Simulation summary

[PBEsol] Y2ZnIn, (110) film, approximately 8 Å thick: lattice parameter a = 5.129 angstrom, lattice parameter b = 7.253 angstrom, average nearest-neighbor distance ⟨dNN⟩ = 3.080 angstrom, height difference Δz between the highest and lowest atoms = 5.360 angstrom
[r2SCAN] Ga4BP5 [R3m, no. 160]: average electron effective mass = 0.23 m₀
[HISS] Sc5As4Se [I4/m, no. 87], neutral scandium vacancy (next to 5 As and 1 Se), supercell of 30 atoms: near-Fermi-level density of states (DOS, window half-width ≈ 0.4 eV) = 0.052 states/eV per atom
[HISS] Sr3SSe2(11-20) surface [P-3m1, no. 164], d_slab = 6.5 Å (remark: doubtful: it includes the strain energy of another functional's geometry): surface energy = 0.89 J m-2
[r2SCAN] marcasite-type OsTe2: lattice parameter a = 5.320 angstrom, lattice parameter b = 6.436 angstrom, lattice constant c = 4.072 angstrom, crystal density = 10.61 g/cm3, average nearest-neighbor distance ⟨dNN⟩ = 2.642 angstrom, minimum nearest-neighbour distance = 2.642 angstrom
[PBEsol] CeSI [Pbca], (001) surface, 3.7 Å film: average nearest-neighbor distance ⟨dNN⟩ = 2.780 angstrom, vertical distance between the film's topmost and bottommost nuclei = 3.547 angstrom, minimum nearest-neighbour distance = 2.572 angstrom
[HSE06] MoSi2-type Ti2Pd, silver incorporated on the titanium sublattice, 1 in every 18 substituted (remark: doubtful: it includes the strain energy of another functional's geometry): substitution energy E_sub = 1.55 eV
[PBEsol] Ta4N3 [Fmmm, no. 69]: near-Fermi-level density of states (DOS, window half-width ≈ 0.4 eV) = 0.328 states/eV per atom
[r2SCAN] CaNbSi2O7 [C2, no. 5], neutral oxygen vacancy (site 2 of 4), 33-atom supercell, referenced to the pure elements: formation energy E_f = 5.52 eV
[PBEsol] CsKNa2Te2 [P-3m1]: calculated E_gap = 1.92 eV
[HSE06] PuH3 [P-3m1, no. 164], zirconium incorporated on the plutonium sublattice, 1 in every 12 substituted: near-Fermi-level density of states (DOS, window half-width ≈ 0.4 eV) = 0.041 states/eV per atom, electron spin polarization in an energy window around EF = -1.58 %, M_tot per cell = 4.88 μB, highest spin magnetic moment among all atomic sites = 4.123 μB
[SevenNet-l3i5 (machine-learned potential)] Rb2OsCl4Br2 [I4/mmm] (remark: without LO-TO splitting): highest optical phonon frequency at Γ = 294 cm^-1
[PBEsol+SOC] Y2Fe3Al [P63/mmc, no. 194]: total magnetic moment per atom = 0.77 μB per atom
[r2SCAN+SOC] Cd2Zn4S3Se3 [Pmm2, no. 25], neutral selenium vacancy (site 2 of 3), 24-atom supercell, referenced to the pure elements (remark: doubtful: it includes the strain energy of another functional's geometry): formation energy E_f = 3.76 eV
[AM05] Pd5Cd [C2/m, no. 12]: near-Fermi-level density of states (DOS, window half-width ≈ 0.4 eV) = 1.242 states/eV per atom
[HSE06] Zr3Ti3GeSi2 [P31m, no. 157], neutral titanium vacancy, supercell of 27 atoms: near-Fermi-level density of states (DOS, window half-width ≈ 0.4 eV) = 0.560 states/eV per atom
[HSE06] BeAg2GeS4 [I-4, no. 82], selenium incorporated on the sulfur sublattice, 5% Se-doped: lattice parameter a = 5.688 angstrom, lattice constant c = 9.906 angstrom, mean distance between the dopant and its 4 nearest neighbours = 2.474 angstrom, relative change in mean atomic volume = 0.762 %
[r2SCAN] Mg5La2Sc [I4/mmm, no. 139]: formation enthalpy = -0.07 eV per atom
[PBEsol] D019 MoIr3, indium incorporated on the molybdenum sublattice, 16.7% In-doped: near-Fermi-level density of states (DOS, window half-width ≈ 0.4 eV) = 0.514 states/eV per atom
[MVS] YbPb(110) surface [P4/mmm, no. 123], d_slab = 5.0 Å (remark: 4f levels left out): calculated E_gap = 0.00 eV
[HSE06] Mg4ZnGa(110) surface [P4/mmm, no. 123], d_slab = 4.6 Å: calculated E_gap = 0.00 eV
[OFR2] Mn4N [Pm-3m], Bi substituting for Mn (12-fold site), 12.5% Bi: near-Fermi-level density of states (DOS, window half-width ≈ 0.4 eV) = 1.110 states/eV per atom, electron spin polarization in an energy window around EF = 14.24 %, M_tot per cell = 11.52 μB, highest spin magnetic moment among all atomic sites = 3.748 μB
[r2SCAN] Si8C2Sn5Ge [Amm2]: volume per atom = 21.3 Å³/atom
[PBEsol] La8RuIrPt2 [P2/m, no. 10]: near-Fermi-level density of states (DOS, window half-width ≈ 0.4 eV) = 1.050 states/eV per atom